Formula & Symmetry & System & experiment & Functional & Remark & Result \\
\hline
SnScZr$_{5}$Mg & #38 & - & - & r²SCAN & - & mean atomic volume 22.5 Å3/atom \\
HfSbS$_{4}$ & #12 & free-standing 2D crystal, 1 layer & - & rev-vdW-DF2 & - & mean density of states in a window of roughly ±0.2 eV centred on E$_{F}$ 0.321 states/eV per atom \\
RuMoNb$_{3}$ & #63 & - & - & PET-OMat-S (machine-learned potential) & without LO-TO splitting & highest Γ-point phonon frequency 256 cm^-1 \\
RaCd2As2 & P-3m1 & (11-20) surface, 6.8 Å film & - & TM & - & ionization potential (IP) 3.70 eV \\
Ga4N3P & R3m & (11-20) surface, 6.7 Å film & - & r²SCAN+SOC & - & electron affinity (EA) 4.10 eV \\
CuCrO2 & Cmcm & neutral Cr vacancy, 32-atom cell & undoped CuCrO2 (R-3m): band gap = 3.2 eV & r²SCAN & - & calculated largest gap near E$_{F}$ 1.194 eV; calculated energy of the lowest unoccupied state relative to the highest occupied state 0.135 eV \\
Ag2Ga4As2Se3S & C2 & - & - & PET-OMat-S (machine-learned potential) & - & mean atomic volume 24.6 Å3/atom \\
SnPtLaLi & #216 & - & - & HSE & - & calculated largest gap near E$_{F}$ 0.910 eV; calculated energy of the lowest unoccupied state relative to the highest occupied state 0.910 eV \\
InAl4As3Sb2 & C2 & Si substituting for Al (next to 2 As and 2 Sb), 1 in 12 & - & HSE & - & calculated largest gap near E$_{F}$ 1.581 eV; calculated energy of the lowest unoccupied state relative to the highest occupied state 0.000 eV \\
Pd$_{2}$LaBaP$_{2}$ & #12 & - & - & r²SCAN & - & lattice parameter a 7.359 angstrom; lattice parameter b 4.239 angstrom; length of lattice vector c 8.742 angstrom; calculated density 6.710 g/cc; nearest-neighbor distance averaged over all atoms 2.721 angstrom; mean interatomic distance between barium and its 12 nearest neighbouring atoms 3.399 angstrom \\
CoIr & #141 & - & - & PET-OMat-S (machine-learned potential) & - & mean atomic volume 12.6 Å3/atom \\
Au$_{2}$Nb$_{3}$ & #139 & platinum at the gold position, 1 in 10 & - & r²SCAN+SOC & - & substitution energy -0.63 eV \\